We ran DFT (PBEsol) on Zn₃CdTe₄ (R3m) (+4.5% strain applied along the [11-20] axis) and found that its atomic volume is 29.9 A^3/atom. When Ag₃CrTe₄ (P-43m) is calculated with HSE06 hybrid DFT, the atomic volume is 34.8 A^3/atom.